At the r2SCAN+rVV10 level, orthorhombic BaZn$_2$As$_2$ shows a ΔE$_f$ of -0.85 eV per atom.

At the r²SCAN level, MgTe$_2$O$_5$ in Pbcn shows a phonon thermal conductivity κ$_{ph}$ in the direction where it is highest, from the Boltzmann equation with r2SCAN at room temperature of 2.96 W m-1 K-1.